Simulation summary

compound & symmetry & system & functional & quadrupole coupling constant CQ(²⁷Al) [MHz] & Voronoi atomic spin population ρ [electrons] \\
\hline
alpha-aluminum oxide & R-3c & substitutional Co on the Al site (Co_Al), charge -1, spin 3/2, about C3 symmetry, nucleus: Al with 6 O at 1.81 to 1.99 Å, 3.18 Å from the atom with the most spin, mean of 3 alike & r2SCAN on HSE06 geometries & -3.80 & 0.001 \\
wurtzite aluminum nitride & P6₃mc & Hf-Hf pair (Hf_Al–Hf_Al), charge -1, spin 1/2, about Cs symmetry, nucleus: Al with 4 N at 1.80 to 1.90 Å, 3.2 Å from the atom with the most spin, mean of 2 alike & r2SCAN on HSE06 geometries & 3.98 & 0.004 \\